Computed values

* gas-phase dissociative ionization e⁻ + GaCpMe2 → GaCpMe + CH3⁺ + 2 e⁻: CCSD(T)//ωB97X-D3(BJ) (remark: not checked against measurements) thermochemical threshold Eth(0 K) 12.96 eV
* (0001) face of beta-Si3N4 bearing 6.0 NH2 and 6.0 NH species per square nanometre, Cl atom (in Cl2H3N2Si; bonded to Si; one of 2 alike) of the adsorbed product of the step N-SiCl3* + N2H4 → N-SiCl2(NHNH2)* + HCl (earlier: SiCl4 binds at N-H and loses Cl as HCl), coverage = 0.67/nm2: PBEsol ΔSCF on r2SCAN+rVV10 geometries (remark: its lab check passed, but had no case like this; the product may have lower forms) BE(Cl 2p3/2) relative to E_vac of the surface prior to adsorption (single-line experimental calibration) 204.17 eV